Computed values

When a regular Si-O bond near the interface of orthorhombic Hf0.5Zr0.5O2(100) on amorphous SiO2 (0.6 Å into the amorphous SiO2 from interface 1, total charge 0, reaction: Si-O + HCl → Si-Cl + H-O) is calculated with HISS (remark: one path at one site in one model; not checked against measurements), the energy of the initial state with respect to the neutral site plus free HCl is -0.07 eV, the apparent activation energy relative to the separated neutral site and gas-phase HCl is 3.05 eV and the final-state energy relative to the isolated neutral site and gas-phase HCl is 0.88 eV.